First-principles data

formula & symmetry & system & theory & result \\
\hline
TiZrN2Cl2 & #10 & sheet, 1 layer & HSEsol & theoretical band gap 2.12 eV \\
BiScSb2Te6 & #8 & - & rVV10 & electron effective mass 0.35 electron masses \\